| Formula | Space group | Functional | Result |
|---|---|---|---|
| TaB2PO8 | R3 | r²SCAN+rVV10 | frequency of the softest optical mode at the Brillouin-zone center 68 1/cm; highest optical phonon frequency for q → 0 including the nonanalytic term 1217 1/cm |
| GaSe (gallium selenide) | No. 187 | r²SCAN+rVV10 | frequency of the softest optical mode at the Brillouin-zone center 19 1/cm; highest optical phonon frequency for q → 0 including the nonanalytic term 310 1/cm |
| Rb2AgNbTe4 | No. 70 | r²SCAN+rVV10 | frequency of the softest optical mode at the Brillouin-zone center 15 1/cm; highest optical phonon frequency for q → 0 including the nonanalytic term 266 1/cm |
| CaBeB2O5 | No. 5 | r²SCAN+rVV10 | frequency of the softest optical mode at the Brillouin-zone center 171 1/cm; highest zone-centre vibrational wavenumber excluding the longitudinal-optical (LO) shift 1423 1/cm |
| Na3TlF6 | No. 146 | r²SCAN+rVV10 | frequency of the softest optical mode at the Brillouin-zone center 125 1/cm; highest optical phonon frequency for q → 0 including the nonanalytic term 469 1/cm |
| K3Cu3P2 | No. 63 | r²SCAN+rVV10 | frequency of the softest optical mode at the Brillouin-zone center 36 1/cm; highest optical phonon frequency for q → 0 including the nonanalytic term 386 1/cm |
| LiNi3H4 | No. 221 | PBE | frequency of the softest optical mode at the Brillouin-zone center 170 1/cm; highest zone-centre vibrational wavenumber excluding the longitudinal-optical (LO) shift 1182 1/cm |
| Sr4As2O | No. 139 | r²SCAN+rVV10 | frequency of the softest optical mode at the Brillouin-zone center 60 1/cm; highest optical phonon frequency for q → 0 including the nonanalytic term 404 1/cm; mean polar phonon frequency 72 1/cm |
| PbMg2F6 | P-31m | r²SCAN+rVV10 | frequency of the softest optical mode at the Brillouin-zone center 78 1/cm; highest optical phonon frequency for q → 0 including the nonanalytic term 573 1/cm |